DFT results

We ran GGA-PBEsol on the band of the antisymmetric Mo-Cl stretch of Cl bonded to Hf and Mo (mixed with the skeletal bend at Mo bonded to four Cl and two O; one mode per cell) at the reacting site after the step MoCl5 → MoCl4* + Cl* on bare monoclinic HfO2(-111) (1.3 nm² cell) (remark: such values missed their lab check in r2SCAN+rVV10; the product may have lower forms; less sure, as it couples to atoms that were held) and found that its harmonic frequency is 313 cm^-1. We ran PBEsol on HSE06 geometries on an iron interstitial in germanium (at the measured lattice, charge +1, spin 3/2, about C3v symmetry, nucleus: Ge with 4 Ge at 2.44 to 2.45 Å, 4.75 Å from the atom with the most spin, mean of 3 alike) and found that its net spin within the atom's Voronoi cell is 0.009 electrons.